Computed values

r2SCAN-L predicts that Ge1 Na3 O12 Si3 Ta1 (Ia-3, #206) (element: Si) has an average ²⁹Si isotropic magnetic shielding of 408 ppm and a spread in silicon-29 nuclear shielding constants among sites of 0 ppm.